Simulation summary

When tetragonal LaNiGe [#109] (using the LaIrGe cell parameters) is calculated with GGA-PBEsol, the phonon resistivity ρph perpendicular to c at T = 300 K is 111.6 micro-ohm cm, the ρph(300 K) along c is 181.1 micro-ohm cm, the λ is 0.840 and the 300 K electron mean free path is 2.235 nm.
We ran PET-OMat-S (machine-learned potential) on rhombohedral MgBeZn₂S₄ [#160] (remark: without LO-TO splitting) and found that its highest Γ-point phonon frequency is 585 cm-1.
When Pt2SSe [P-4m2] (-3% uniaxial strain along [110], other dimensions held) is calculated with GGA-PBEsol, the calculated VBM–CBM gap is 0.30 eV.
When AlAu2Cu9 [P-3m1] is calculated with HSE, the ΔEf is -0.09 eV/atom.
When monoclinic Gd₃CsNa₂S₆ [#12] is calculated with SevenNet-0 (machine-learned potential), the isotropic shear modulus μ (Hill approximation) is 19.71 GPa, the modulus of elasticity (Hill average) is 50.77 GPa, the νH is 0.288, the longitudinal acoustic velocity (polycrystalline average) is 3.880 km s⁻¹, the aggregate shear-wave velocity VS is 2.117 km s⁻¹ and the Debye temperature derived from elastic moduli is 235.7 K.
We ran r²SCAN on tetragonal Ag₂CuSiS₄ [#82] and found that its a-axis lattice constant is 5.588 Å, its unit cell dimension c is 10.31 Å, its volumetric mass density is 4.494 g/cm3 and its mean distance to the closest neighbouring atom is 2.253 Å.
We ran r²SCAN on orthorhombic Ga₂Al₂PAs₃ [#42] (ε_biax = -0.75% in the (001) plane) (remark: without LO-TO splitting) and found that its highest Γ-point phonon frequency is 420 cm-1.
When MgGeBi2 [I-42d] is calculated with r²SCAN, the ΔEf is 0.04 eV/atom.